ordered Ta0.5Nb0.5C (P-6m2, hexagonal) | vdW-DF-cx (remark: doubtful) | D(E) averaged from about 0.4 eV below to about 0.4 eV above E_F: 0.393 states/eV per atom
TiNb2 (I4/mmm, tetragonal), zirconium at the titanium position, sublattice concentration 1/9 | r²SCAN | D(E) averaged from about 0.4 eV below to about 0.4 eV above E_F: 1.496 states/eV per atom